Calculated properties

## single Cl-for-S substitution in a freestanding 2H-WS2 monolayer strained in plane to εxx = εyy = +4%
rev-vdW-DF2 results
remark: a shallow level, mostly set by the cell's size; depends on the cell's size; such values missed their lab check
transition level above valence band (+1/0): 0.59 eV
transition level below conduction band (+1/0): 0.41 eV
transition level relative to the vacuum level (+1/0): -5.14 eV

## (0001) surface of β-Si3N4 with NH2 and NH coverages of 6.0 and 6.0 nm⁻², C atom (bonded to H, 2 C and Mg; one of 7 alike) of intact adsorbed MgCp2, surface coverage 0.67 nm⁻²
PBEsol ΔSCF on r2SCAN+rVV10 geometries results
remark: its lab check passed, but had no case like this; partly dissociated, with a bond stretched by over 18%
core-level C 1s binding energy (from the vacuum level of the adsorbate-free surface, calibrated to one measured line): 288.09 eV